1. BeMg3SeTe2S (No. 8): DFT (LDA) mean electron mass 0.24 m_e
2. Ag2WSe4 (No. 121): SCAN mean electron mass 1.23 m_e
3. K2ScInCl6 (No. 148): r2SCAN+rVV10 (remark: doubtful) mean electron mass 1.63 m_e
4. CsNaSn2O3 (No. 5): DFT (LDA) mean electron mass 0.64 m_e
5. CsGeSbCl6 (No. 149): DFT-PBEsol mean electron mass 0.81 m_e
6. Li3Nb2VCo3Al3 (No. 44): optPBE-vdW (remark: doubtful) mean electron mass 0.38 m_e
7. Ba2ScTaO6 (No. 123): r2SCAN+D3(BJ)-ATM mean electron mass 0.62 m_e
8. Y4InGaN6 (P2/m): DFT-PBEsol (remark: doubtful) mean electron mass 0.37 m_e
9. Be2CuGaS4 (I-42m): PBEsol+D3 mean electron mass 0.42 m_e
10. MgLa2O4 (No. 74): BEEF-vdW mean electron mass 0.50 m_e
11. ordered Cs0.5Rb0.5Li2Bi (No. 25): DFT (r2SCAN) mean electron mass 0.17 m_e
12. ScGaO3 (No. 12): DFT-PBEsol mean electron mass 0.40 m_e
13. Ag2GaAlO4 (I-4): hybrid DFT (HSE06) mean electron mass 0.33 m_e
14. Al4SeS3H4 (No. 1): DFT (r2SCAN) (remark: doubtful) mean electron mass 0.78 m_e
15. Sr2LuAgF8 (No. 139): DFT (LDA) mean electron mass 0.56 m_e
16. GaAl4As4Sb (Imm2): DFT (r2SCAN) mean electron mass 0.36 m_e
17. ZrSi4C5 (P3m1): SCAN+rVV10 mean electron mass 0.70 m_e
18. PbBiO2F (No. 11): DFT (r2SCAN) mean electron mass 0.57 m_e
19. Cd2AsI (I-42d): PBEsol+D3 mean electron mass 0.08 m_e
20. Na2LiTaSSe3 (No. 8): DFT (r2SCAN) mean electron mass 1.69 m_e
21. ordered Rb0.2Cs0.4K0.4F (No. 12): DFT-PBEsol mean electron mass 0.46 m_e
22. CsK4H5 (C2/m): DFT-PBEsol mean electron mass 0.56 m_e
23. NaAlSnSe4 (No. 82): MS1 mean electron mass 0.41 m_e
24. SrMgCu2As2 (No. 164): hybrid DFT (HSE06) mean electron mass 0.41 m_e